Calculated properties

crystal  space group  case  method  remark  result
Cu3NiTe4  P-43m, #215  P(Te) center, 1 in 16  PET-OMat-S (machine-learned potential)  -  substitution energy 0.39 eV
MgY2S3  P-3m1, #164  (10-10) facet, 9.8 Å film  LDA  doubtful  density of states within about 0.2 eV of the Fermi level 0.480 states/eV per atom
SrPb2Sn3Se9  C2, #5  -  PBEsol  -  mean distance from Pb to its 7 nearest neighbours 3.216 Å; mean distance from Sr to its 7 nearest neighbours 3.180 Å
Li2BaSiSSe3  Cm, #8  -  r2SCAN  -  electron effective mass 0.41 m_e
Sc2InN3  Pmmn, #59  (100) facet, 9.6 Å film  r2SCAN  -  surface energy 2.46 J/m2
CuMnBiSe3  P21/m, #11  (010) facet, 7.8 Å film  r2SCAN+rVV10  not the ground state; doubtful: it includes the strain energy of another functional's geometry  surface energy 0.38 J/m2
La3Pt2NiSn3  P-62m, #189  (10-10) facet, 6.6 Å film  r2SCAN  -  mean distance to the nearest neighbour 2.845 Å; distance between the film's outermost nuclei 5.189 Å; shortest distance between two atoms 2.634 Å
CsTiO6I  P312, #149  (11-20) facet, 5.2 Å film  r2SCAN  -  ionization potential 7.08 eV
Ba2ThCu2S5  C2/m  (010) surface, 6.1 Å film  PBEsol  -  surface energy 0.92 J/m2
MgPdGa  Pnma, #62  (100) facet, 5.8 Å film  r2SCAN  -  mean distance to the nearest neighbour 2.626 Å; distance between the film's outermost nuclei 4.884 Å; shortest distance between two atoms 2.549 Å
Ba2Cu2O3  -  (100)-oriented film, about 13 Å thick (on the ordered crystal's own axes)  PBEsol  -  ionization potential 3.44 eV
Pt3Ag2  I4/mmm, #139  (110) facet, 5.9 Å film  HSE06  -  work function 4.94 eV
Tl2ReCl2Br4  C2/m  (110) surface, 23.0 Å film  PBEsol  not the ground state  surface energy 0.04 J/m2
Li4MgZnCd2As4  I-42m, #121  -  LDA  -  bulk modulus 60 GPa
BaAuSn  Imm2, #44  (100) facet, 7.4 Å film  r2SCAN+SOC  -  density of states within about 0.2 eV of the Fermi level 0.559 states/eV per atom
Cs2MnF2Cl4  I4/mmm, #139  -  HISS  -  calculated band gap 2.44 eV